DFT results

Task: estimate the hybrid DFT (HSE06) result for oxygen vacancy in low-density amorphous InGaZnO4 (5.53 g/cm³) (Fermi level at the conduction band minimum, against ½O2) (remark: a learned potential made the glass; not checked against measurements; some of its traps are shallow in r2SCAN, and may ionise in a larger cell).
Answer: standard deviation of the defect formation energy across sites (q = 0) 0.45 eV